Calculated properties

With DFT (r2SCAN), we obtain for a N_O-Li_Zn pair in ZnGaInO4 (P2/m, #10) (cations ordered, O site, first shell of 2 Ga + 2 Zn with mean distance 2.03 Å, m_tot = 0 μB at q = 0 and 1 μB at q = -1, metastable (not lowest-energy) state at q = 0) (remark: one charge is never the lowest (negative U); a lower electronic state was found; one charge would lose its carrier to a band) a generalized coordinate change ΔQ, charge states 0/-1 of 1.41 amu^½ Å and a largest single-atom relaxation between charge states 0 and -1 of 0.08 Å.
With HISS, we obtain for an O_i-Te_Si pair in Si (μ_tot(q = +2) = 0 μB, μ_tot(q = +1) = 1 μB) a generalized coordinate change ΔQ, charge states +2/+1 of 0.65 amu^½ Å and a largest single-atom relaxation between charge states +2 and +1 of 0.06 Å.